Computed values

[r²SCAN on r²SCAN+rVV10 geometries] unsupported (001) nanosheet comprising 8 cationic layers of t-Hf0.5Zr0.5O2 (P42/nmc), orientation given in the axes of a 3.6 × 3.6 × 5.2 Å cell, Hf planes alternating with Zr planes, 2 H2O per surface, in-plane cell area 26 Å² (remark: not checked against measurements): bulk energy of the parent phase with respect to monoclinic P21/c bulk = 113.7 meV per cation
[one-shot HSE06 on r²SCAN+rVV10 orbitals and geometries] freestanding ZrO2 membrane with (101) faces and 8 cation layers, derived from the polar oIII polymorph (Pca2_1), c-axis polarization, NH-for-O substitution on both sides of the slab (3 per side, cell area 37 Å²) (remark: not checked against measurements): bulk energy of the parent phase with respect to monoclinic P21/c bulk = 62.4 meV per cation
[LDA on r²SCAN+rVV10 geometries] isolated HfO2(111) slab of 5 cation planes constructed from the rhombohedral R3 phase, indexed on a 5.1 × 5.1 × 5.1 Å cell, with 2 × (O replaced by NH) on each face per 44 Å² cell, faces named by its polarization as cut (remark: not checked against measurements): bulk energy of the parent phase with respect to monoclinic P21/c bulk = 182.9 meV per cation